C diffusion in bulk Ir
functional: RPBE
remark: the same calculation in r2SCAN missed its lab check
substitutional carbon energy relative to the most stable carbon state there: 0.58 eV
E(C_i) − E(most stable C state there): 0.00 eV